DFT results

| Crystal | Space group | Case | Method | Remark | Ionization energy [eV] |
|---|---|---|---|---|---|
| gold gallium selenide AuGaSe2 | P4_2/m, #84 | (101) face, 17.6 Å film | DFT (PBEsol) | - | 5.90 |
| potassium vanadium oxide K3VO4 | I-42m, #121 | (100) face, 11.1 Å film | DFT (r2SCAN) | - | 4.76 |
| Cu2CdSiS2Se2 (110) surface | Fmm2, #42 | 13.9 Å film | DFT (PBEsol) | - | 5.46 |
| gallium aluminum arsenide GaAl2As3 | Cmc2_1, #36 | (110) face, 12.0 Å film | DFT (LDA) | - | 5.48 |
| SrZnAsF | - | (100) slab, about 8 Å thick, with Bi for the outermost As | AM05 | - | 2.52 |
| α-Na2UO4 (100) surface | - | 14.2 Å film | DFT (r2SCAN) | - | 5.97 |
| KNaGe2As2 | - | (11-20) film, about 8 Å thick, with Ag for the outermost Na | hybrid DFT (HSE06) | doubtful: the cells may differ in a second way, such as a distortion that only some of them made, so their differences needn't come from the stated change | 3.61 |
| Cd3Zn2Te5 | Cm | (010) surface, 4.5 Å film | r²SCAN+rVV10 | - | 5.64 |
| potassium gold chloride KAuCl2 | C2/m, #12 | (100) face, 12.2 Å film | WC | - | 6.30 |
| indium telluride In2Te3 | R-3c, #167 | (0001) face, 10.0 Å film | hybrid DFT (HSE06) | - | 5.89 |
| cobalt iodide CoI3 | R-3, #148 | isolated sheet, 2 layers | TM | - | 5.50 |
| Gd2Si2O7 (010) surface | P2_1/c, #14 | 11.0 Å film | DFT (PBEsol) | - | 6.04 |
| Ga3Al2P4Sb | Cm | (010) surface, 7.9 Å film | DFT (PBEsol) | doubtful: the cell isn't fully relaxed | 5.30 |
| silver ruthenium bromide Ag2RuBr6 | R-3, #148 | isolated sheet, 1 layer | HSE06+D3(BJ) | - | 7.01 |
| Sn2SSe3 | Cm, #8 | isolated sheet, 2 layers | LAK | doubtful | 6.29 |
| Ti2N2S (010) surface | Cmc2_1, #36 | 5.9 Å film | hybrid DFT (HSE06) | - | 6.04 |
| Pt3TeSe5 | R3, #146 | isolated sheet, 1 layer | r²SCAN+D3(BJ) | doubtful | 5.88 |
| BiSeBr | - | neutral selenium monovacancy in a sheet, 36-atom cell | HSE12s | doubtful | 6.21 |
| PbSnSSe | Pm, #6 | isolated sheet, 2 layers | DFT (r2SCAN) | doubtful | 5.15 |
| titanium manganese sulfide TiMn2S6 | - | neutral sulfur monovacancy (next to 2 Mn and 1 Ti) in a sheet, 27-atom cell | HISS | doubtful | 6.28 |
| AgBS2 (001) surface | C2/c, #15 | 11.6 Å film | DFT (LDA) | - | 6.02 |
| lanthanum yttrium oxide LaYO4 | Cm, #8 | (010) face, 5.9 Å film | HISS | - | 5.31 |
| MoO2Cl2 | Cc, #9 | isolated sheet, 2 layers | DFT (LDA) | - | 7.84 |
| TlCO2H | Pnna | (001) surface, 5.8 Å film | GAM | - | 6.30 |
| rubidium nickel hydride Rb2NiH4 | I4/mmm, #139 | (100) face, 14.6 Å film | DFT (r2SCAN) | - | 3.22 |
| tin sulfide SnS | - | isolated sheet | WC | - | 4.48 |
| cesium lutetium telluride CsLuTe2 | R-3m, #166 | (11-20) face, 8.8 Å film | hybrid DFT (HSE06) | - | 4.65 |
| magnesium mercury zinc sulfide Mg2HgZnS4 | P3m1, #156 | (11-20) face, 9.9 Å film | DFT (r2SCAN) | - | 6.05 |
| beryllium mercury zinc sulfide Be2HgZnS4 | Cm, #8 | (010) face, 3.7 Å film | DFT (PBEsol) | - | 6.47 |
| MgHg2SSe2 | Cmc21 | (010) surface, 10.9 Å film | hybrid DFT (HSE06) | - | 6.20 |
| Ga5P2Sb3 | R3m | (11-20) surface, 8.3 Å film | hybrid DFT (HSE06) | - | 5.16 |
| Al2SbBi | - | (110) slab, about 9 Å thick, with P for the outermost Bi | DFT (PBEsol) | - | 4.90 |